DFT results

With LDA, we obtain for GaTiV2N2 [P63/mmc] (compare: mixture) a V_LDA of 10.37 Å³ per atom, a LDA formation energy of -1.392 eV per atom and a largest atomic magnetic moment in the local density approximation of 0.00 Bohr magnetons.

Calculations on Ca33Mn4GeO38 [R3] with r2SCAN+U yield a mass density of 3.60 g/cm^3 and a formation energy with respect to competing phases of 38 meV atom⁻¹.

With r²SCAN, we obtain for Mg5Te4Se [R3m] an ε∞ (r2SCAN) of 7.33.

Calculations on GdAu15Se16 [P2/m, #10] with r2SCAN+rVV10 (remark: the magnetic order is undecided) yield a total magnetic moment per atom of 0.22 Bohr magnetons per atom.